Simulation summary

Within r²SCAN with HSE06's shift, amorphous Hf79Ta16La5 oxide (remark: a learned potential made the glass) is found to have a computed optical gap E_opt from Tauc extrapolation of 5.187 eV and an index of refraction (n) for 633 nm light of 2.112. a-GeAsTe (atomic ratio Ge:As:Te = 20:40:40) was studied in r²SCAN with HSE06's shift (remark: a learned potential made the glass; this method failed a lab check: Tauc gap, between like materials), where its computed optical gap E_opt from Tauc extrapolation equals 0.684 eV. Within r²SCAN with HSE06's shift, a-NbTaGeOx (Nb:Ta:Ge = 59:24:17) (remark: a learned potential made the glass) is found to have a computed optical gap E_opt from Tauc extrapolation of 4.255 eV and an index of refraction (n) for 633 nm light of 2.113. amorphous Al54La46 oxynitride with 20% N was studied in r²SCAN with HSE06's shift (remark: a learned potential made the glass), where its computed optical gap E_opt from Tauc extrapolation equals 3.970 eV and its index of refraction (n) for 633 nm light equals 2.003.